According to r2SCAN, InGa₃Sb₂Bi₂ (C2) has a density of states within about 0.4 eV of the Fermi level of 0.049 states/eV per atom and an energy of mixing from In2SbBi and Ga2SbBi in the I-42d structure of 8.277 meV/atom.

According to PBEsol, Mg2Y3Au3Zn (Amm2) has a lowest optical phonon at the zone centre (negative if imaginary) of 65.43 cm⁻¹.

According to PBEsol, Ca₃LaY₄C₁₆ (I4mm) has an energy of formation of -0.1 eV per atom.

At the r2SCAN level, the (110) surface of Rh₂CoSe₆ (C2/m) (3.6 Å film) shows a density of states within about 0.2 eV of the Fermi level of 0.416 states/eV per atom, a spin polarisation near the Fermi level of -10.32 % and a largest spin moment on one atom of 1.406 μB.

According to PBEsol+DMFT, Hf₆CoGa₂ (P6̄2m) has a largest lasting moment of a d shell in the paramagnet of 0.083 μB and a largest instantaneous moment of a d shell of 1.434 μB.

According to r2SCAN, Ba₂NiZn (R3m) has a density of states within about 0.2 eV of the Fermi level of 0.823 states/eV per atom and a mean Fermi velocity of 2.997 10⁵ m/s.

According to HSE06, the (110) surface of NiCu₃ (P4/mmm) (3.5 Å film) has a theoretical band gap of 0.0 eV. In the lab, bulk Cu0.75Ni0.25 (alloy, Fm-3m) shows a band gap of 0 eV (metallic, no gap).

According to optB88-vdW, 1T-TaS₂ has a density of states within about 0.4 eV of the Fermi level of 0.473 states/eV per atom.